Simulation summary

Crystal	Symmetry	Method	Computed bandgap [eV]
Mn2O3F	Cmcm, No. 63	HSE06 hybrid DFT	1.52